DFT results

With B1WC, we obtain for As5 Bi1 Sb2 Se4 Te8 (Pm, monoclinic) a calculated band gap of 0.60 eV.
Calculations on a (10-10)-oriented surface of In2 Mg1 P2 (P63/mmc, hexagonal) (10.2 Å slab) with DFT-HSE06 yield a calculated band gap of 0.00 eV.
With vdW-DF-cx, we obtain for IrRhCo2 (I-4m2) a calculated band gap of 0.00 eV.
Calculations on a (100)-oriented slab of Al1 Au2 Ca2 (around 15 Å in thickness, indices relative to the ordered structure's axes, outermost Au exchanged for Cu) with DFT-HSE06 yield a calculated band gap of 0.00 eV.
Calculations on B1 Fe6 Ge2 (P-62m, hexagonal) with WC yield a calculated band gap of 0.00 eV.
With TASK, we obtain for a (010)-oriented surface of Al1 Ga2 P3 (Cc, monoclinic) (17.3 Å slab) a calculated band gap of 1.94 eV.
Calculations on a (010)-oriented slab of F4 Ni1 Sr1 (around 7 Å in thickness, indices relative to the ordered structure's axes, outermost F exchanged for H) with HSE12s yield a calculated band gap of 5.06 eV.
With DFT-r2SCAN, we obtain for the (110) surface of Mn2Fe3Pd3Ni2 (P4mm) (3.8 Å film) (remark: not the ground state) a calculated band gap of 0.00 eV.
With DFT-r2SCAN, we obtain for P1 Sc5 Se4 (I4/m, tetragonal) a calculated band gap of 0.00 eV.
With DFT (LDA), we obtain for a (10-10)-oriented slab of B2 Fe1 (thickness ≈ 10 Å) a calculated band gap of 0.00 eV.
With DFT-PBEsol, we obtain for a (101)-oriented surface of Ga1 Si1 Zr4 (P4/mcc, tetragonal) (4.1 Å slab) a calculated band gap of 0.00 eV.
With DFT-HSE06, we obtain for Cs3 O2 S2 V1 (Imm2, orthorhombic) a calculated band gap of 3.40 eV.